DFT results

crystal	space group	system	functional	mean outward NN displacement Δr around the defect [angstrom]	largest atomic shift in the host crystal [angstrom]
MnCoSb6	C2/m	neutral Sb vacancy (site 1 of 4), 32-atom cell	DFT-PBEsol	-0.031	0.402
In<sub>2</sub>Al<sub>5</sub>PAs<sub>6</sub>	#1	neutral As vacancy (site 2 of 6), calculated in a cell of 28 atoms	DFT-PBE	-0.149	0.896
Al<sub>6</sub>PAs<sub>5</sub>	#156	neutral P antisite on the As site (site 4 of 5), calculated in a cell of 36 atoms	DFT (LDA)	-0.060	0.064
TaCo<sub>2</sub>	#166	neutral Co vacancy (site 2 of 2), 24-atom simulation cell, +1% equibiaxial strain parallel to (111)	DFT-PBEsol	-0.069	0.074
Zn4Si3GeN8	P1	neutral N vacancy (site 2 of 8), 32-atom cell	DFT (r2SCAN)	-0.057	0.170
InGa<sub>3</sub>Sb<sub>4</sub>	#115	neutral Sb antisite on the Ga site (site 1 of 2), calculated in a cell of 32 atoms	DFT (r2SCAN)	0.251	0.279
Ta<sub>2</sub>N	#162	neutral N vacancy (site 2 of 2), calculated in a cell of 27 atoms	DFT-PBE	0.001	0.029
InGa<sub>2</sub>As<sub>3</sub>	#156	neutral Ga antisite on the As site (next to 3 Ga and 1 In), calculated in a cell of 24 atoms	DFT-PBE	0.020	0.067
TiS	#194	neutral S vacancy, calculated in a cell of 36 atoms	DFT-PBEsol	0.052	0.054
MgZn2O3	P3m1	neutral O vacancy (site 4 of 6), 36-atom cell	DFT-PBEsol	-0.226	0.316
InAl<sub>2</sub>P<sub>3</sub>	#44	neutral P vacancy (next to 3 Al and 1 In), calculated in a cell of 30 atoms	DFT-PBEsol	-0.202	0.569
NbWMo2S8	P3m1	neutral S vacancy (site 5 of 8), 36-atom cell	PBE+D3(BJ)	0.006	0.091